## Th₅CSb₃ in P6₃/mcm, No. 193, (213̄0) facet
r²SCAN results
specific surface energy: 1.1 J m⁻²